Calculated properties

crystal & symmetry & functional & remark & result \\
\hline
K4Cu3O6 & C2/m & r²SCAN & - & largest atomic magnetic moment 0.29 Bohr magnetons; magnetisation μ$_{0M}$ 0.05 T; magnitude of the spin polarization at the Fermi level 100 %; energy advantage of parallel spin alignment over the best alternative arrangement 0.0 meV per magnetic atom \\
orthorhombic CrTl$_2$Cl$_4$ & Cmce & r²SCAN+rVV10 & the magnetic order is undecided & largest atomic magnetic moment 3.43 Bohr magnetons; magnetisation μ$_{0M}$ 0.25 T; energy advantage of parallel spin alignment over the best alternative arrangement 0.0 meV per magnetic atom \\